DFT results

Formula; Space group; Case; Method; Remark; Result
chalcopyrite ZnSiP2; No. 122; Tm dopant on a Zn site; DFT-HSE06; 4f levels left out; "(0/1+) CTL above the VBM 1.92 eV; (0/1+) CTL below the CBM 0.07 eV"
Ga2O3; Pbcn; S on O's site, site 8d at 0.15 0.39 0.4; DFT-HSE06; further charges may be stable; "(2+/4+) CTL above the VBM 1.62 eV; (2+/4+) CTL below the CBM 2.68 eV; (0/2+) CTL above the VBM 1.87 eV; (0/2+) CTL below the CBM 2.42 eV"
C11H13ClN2O2; P21; O vacancy, site 2a at 0.41 0.95 0.15; DD-RSH-CAM; -; "(1-/0) CTL above the VBM 5.37 eV; (1-/0) CTL below the CBM 0.46 eV"
wurtz-stannite Ag2CdSiS4; -; F dopant on a S site, crystallographic site 2a located at 0, 0.39, 0.87; DFT-HSE06; -; "(1-/1+) CTL above the VBM 1.75 eV; (1-/1+) CTL below the CBM 0.45 eV"